LiAgGaBr5 [C2/c] by r²SCAN+rVV10 => electron mass within layers 0.40 m_e, electron density of states mass 0.39 m_e, effective density of conduction states at 300 K 6.1e+18 per cm³, distance to the next conduction band 0.41 eV, hole mass 3.1 m_e, hole mass within layers 4.6 m_e
Ca5PbBr12 [C2/m, No. 12] by r²SCAN+rVV10 => electron mass within layers 1.1 m_e, electron density of states mass 1.6 m_e, effective density of conduction states at 300 K 5e+19 per cm³, distance to the next conduction band 0.56 eV, hole mass 3.6 m_e, hole mass within layers 3.1 m_e
CuSe2Cl [P2_1/c, No. 14] by r²SCAN+rVV10 => electron mass within layers 0.94 m_e, electron density of states mass 0.95 m_e, effective density of conduction states at 300 K 2.3e+19 per cm³, distance to the next conduction band 0.23 eV, hole mass 1.7 m_e, hole mass within layers 1.1 m_e
Ag2PbF6 [P-1, No. 2] by r²SCAN+rVV10 => electron mass within layers 1.6 m_e, electron density of states mass 9.9 m_e, effective density of conduction states at 300 K 7.8e+20 per cm³, distance to the next conduction band of its spin 0.01 eV, hole mass 1.7 m_e, hole mass within layers 1.1 m_e
UBr2F2 [C2/m, No. 12] by r²SCAN+rVV10 => electron mass within layers 15 m_e, electron density of states mass 6.5 m_e, effective density of conduction states at 300 K 4.2e+20 per cm³, distance to the next conduction band of its spin 0.07 eV, distance to the conduction bottom of the other spin 0.88 eV, hole mass 28 m_e
Mn3Sb4(N2H4)2(OH)2S8 [P-1, No. 2] by r²SCAN+rVV10 => electron mass within layers 3.5 m_e, electron density of states mass 2.1 m_e, effective density of conduction states at 300 K 7.8e+19 per cm³, distance to the next conduction band of its spin 0.32 eV, hole mass 41 m_e, hole mass within layers 29 m_e
MgBr6 [P-1, No. 2] by r²SCAN+rVV10 => electron mass within layers 0.30 m_e, electron density of states mass 2.8 m_e, effective density of conduction states at 300 K 1.1e+20 per cm³, distance to the next conduction band 0.00 eV, hole mass 3.7 m_e, hole mass within layers 4.3 m_e
NaUCl6 [C2/m] by r²SCAN+rVV10 => electron mass within layers 6.8 m_e, electron density of states mass 4.4 m_e, effective density of conduction states at 300 K 2.4e+20 per cm³, distance to the next conduction band of its spin 0.02 eV, distance to the conduction bottom of the other spin 0.28 eV, hole density of states mass 27 m_e
CuTcCl6 [C2/m, No. 12] by r²SCAN+rVV10 => electron mass within layers 2.2 m_e, electron density of states mass 6.4 m_e, effective density of conduction states at 300 K 4.1e+20 per cm³, distance to the next conduction band of its spin 0.94 eV, hole mass 1.5 m_e, hole mass within layers 1.0 m_e
LuInBr6 [C2, No. 5] by r²SCAN+rVV10 => electron mass within layers 0.82 m_e, electron density of states mass 0.85 m_e, effective density of conduction states at 300 K 2e+19 per cm³, distance to the next conduction band 2.14 eV, hole mass 2.0 m_e, hole mass within layers 3.3 m_e
MoO2IBr [Cc, No. 9] by r²SCAN+rVV10 => electron mass within layers 0.56 m_e, electron density of states mass 2.9 m_e, effective density of conduction states at 300 K 1.3e+20 per cm³, distance to the next conduction band 0.05 eV, hole mass 1.0 m_e, hole mass within layers 1.1 m_e
C20H12CuN2O4 [C2/c] by r²SCAN+rVV10 => electron mass within layers 9.6 m_e, electron density of states mass 5.1 m_e, effective density of conduction states at 300 K 2.9e+20 per cm³, distance to the next conduction band of its spin 0.00 eV, distance to the conduction bottom of the other spin 0.28 eV, hole density of states mass 11 m_e
NaLaI4 [P2/m, No. 10] by r²SCAN+rVV10 => electron mass within layers 1.7 m_e, electron density of states mass 3.5 m_e, effective density of conduction states at 300 K 1.6e+20 per cm³, distance to the next conduction band 0.33 eV, hole mass 1.3 m_e, hole mass within layers 2.6 m_e
ZnIn2Se4 [P3m1, No. 156] by r²SCAN+rVV10 => electron mass within layers 0.10 m_e, electron density of states mass 0.091 m_e, effective density of conduction states at 300 K 6.9e+17 per cm³, distance to the next conduction band 1.39 eV, hole mass 0.75 m_e, hole density of states mass 2.1 m_e
C10H8CuN2O6V2 [P-1] by r²SCAN+rVV10 => electron mass within layers 21 m_e, electron density of states mass 7.4 m_e, effective density of conduction states at 300 K 5.1e+20 per cm³, distance to the next conduction band of its spin 0.01 eV, distance to the conduction bottom of the other spin 0.85 eV, hole density of states mass 13 m_e
C14H14AgN5O3 [P2/c, No. 13] by r²SCAN+rVV10 => electron mass within layers 3.6 m_e, electron density of states mass 6.6 m_e, effective density of conduction states at 300 K 4.2e+20 per cm³, distance to the next conduction band 0.00 eV, hole mass 7.7 m_e, hole mass within layers 5.4 m_e
HgPuCl6 [C2/m, No. 12] by r²SCAN+rVV10 => electron mass within layers 5.9 m_e, electron density of states mass 7.4 m_e, effective density of conduction states at 300 K 5.1e+20 per cm³, distance to the next conduction band of its spin 0.16 eV, distance to the conduction bottom of the other spin 1.11 eV, hole mass 1.9 m_e
YAgBr4 [C2/m, No. 12] by r²SCAN+rVV10 => electron mass within layers 0.79 m_e, electron density of states mass 3.7 m_e, effective density of conduction states at 300 K 1.8e+20 per cm³, distance to the next conduction band 0.82 eV, hole mass 1.2 m_e, hole mass within layers 0.95 m_e
C20H12FeN8Pt [P-1] by r²SCAN+rVV10 => electron mass within layers 18 m_e, electron density of states mass 15 m_e, effective density of conduction states at 300 K 1.4e+21 per cm³, distance to the next conduction band 0.30 eV, hole mass 3.0 m_e, hole mass within layers 2.0 m_e
C10H12CoNO7P [P-1, No. 2] by r²SCAN+rVV10 => electron mass within layers 3.3 m_e, electron density of states mass 3.7 m_e, effective density of conduction states at 300 K 1.8e+20 per cm³, distance to the next conduction band of its spin 0.00 eV, hole density of states mass 12 m_e, effective density of valence states at 300 K 1.1e+21 per cm³
BiAuO2 [P21/m] by DFT-r2SCAN => electron mass within layers 0.53 m_e, electron density of states mass 0.39 m_e, effective density of conduction states at 300 K 6.1e+18 per cm³, distance to the next conduction band 1.27 eV, hole mass 1.0 m_e, hole mass within layers 0.78 m_e
Sc2Se5O13 [P-1, No. 2] by r²SCAN+rVV10 => electron mass within layers 4.6 m_e, electron density of states mass 5.6 m_e, effective density of conduction states at 300 K 3.3e+20 per cm³, distance to the next conduction band 0.01 eV, hole mass 2.2 m_e, hole mass within layers 2.9 m_e
SrAl2Br8 [P2/c] by r²SCAN+rVV10 => electron mass within layers 0.36 m_e, electron density of states mass 0.45 m_e, effective density of conduction states at 300 K 7.6e+18 per cm³, distance to the next conduction band 0.62 eV, hole mass 3.5 m_e, hole mass within layers 2.8 m_e
TlGeBr2Cl [Cm, No. 8] by r²SCAN+rVV10 => electron mass within layers 0.33 m_e, electron density of states mass 0.45 m_e, effective density of conduction states at 300 K 7.6e+18 per cm³, distance to the next conduction band 0.07 eV, hole mass 0.14 m_e, hole mass within layers 0.16 m_e